formula	space group	system	functional	remark	electron-capture cross section of the +1 charge state at 300 K, direct multiphonon process [cm²]	electron-capture cross section of the +1 charge state at 150 K, direct multiphonon process [cm²]	electron-capture cross section of the +1 charge state at 450 K, direct multiphonon process [cm²]	electron trapping coefficient at 300 K via direct multiphonon emission, trap charge state +1 prior to capture [cm³/s]	apparent activation energy for thermally activated electron capture, from σn(T) near 300 K, capture at charge +1 [eV]
monoclinic HfO2	P21/c	As on Hf's site, net spin 0 μB at charge +1 and 1 μB at charge 0	HSE06 + one-dimensional multiphonon theory	one charge is never the lowest (negative U); from an extrapolated curve; other routes probably dominate; depends on where the coupling is taken; such values missed their lab check badly, and real capture can be far faster	3.6e-16	4.1e-16	4.1e-16	3.4e-09	0.00